Calculated properties

* gaseous SnHCl2, name: dichlorohydridotin: binary-encounter-Bethe (BEB) theory on G0W0 levels//ωB97X-D3(BJ) (remark: not checked against measurements) electron energy at the peak of the ionization cross section 62 eV